We ran SevenNet-l3i5 (machine-learned potential) on anti-CdI2-type Ti₂O (+2% uniaxial strain parallel to [11̄00]) and found that its volume is 12.5 Å³ per atom.